Simulation summary

SnCo₂V in Fm3̄m by PET-OMat-S (machine-learned potential) → ΔEf -0.08 eV atom⁻¹
ordered BaSe₁.₅S₀.₅ in Pc by MACE-MPA-0+D3(BJ) (machine-learned potential) → ΔEf -1.46 eV atom⁻¹
VReSe2S2, sheet by DFT-PBE → ΔEf -0.69 eV atom⁻¹
tungsten mononitride in P6₃/mmc by DFT-PBE (remark: doubtful: it includes the strain energy of another functional's geometry) → ΔEf -0.17 eV atom⁻¹ [experiment: WN (δ, WC-type, P-6m2): formation enthalpy = -24.5 kJ/mol (298 K)]